Computed values

Al5P2As3 (Imm2) was studied in DFT (PBEsol), where its directionally averaged hole effective mass (harmonic mean) equals 0.311 m_e.

A 2D sheet of stannic sulfide (biaxially strained in plane by +3%) was studied in DFT (PBEsol) (remark: doubtful), where its directionally averaged hole effective mass (harmonic mean) equals 0.509 m_e.